Simulation summary

Crystal & Symmetry & Method & Effective mass of electrons [m_e] \\
\hline
orthorhombic Ag₂CdSiS₂Se₂ & Fmm2 & DFT-PBEsol & 0.11 \\